Task: estimate the HSE06+D3 result for rhombohedral LuW₇S₁₆ (lutetium tungsten sulfide) (space group R3m).
Answer: crystal density 7.89 g/cm³ and energy above the lowest-energy combination of other phases 182 meV atom⁻¹

Task: estimate the r2SCAN+rVV10 result for Ga2Se5 (space group C2).
Answer: volume per atom 25 Å3/atom

Task: estimate the r2SCAN result for the (210) face of tetragonal Ru-Cu-Be compound RuCuBe₂ (space group P4/mmm).
Answer: E_surf 2.9 J m⁻²

Q: What does r2SCANh give for BiGa7Nb8O32 (space group Cm)?
A: The volume per atom is 13 Å3/atom.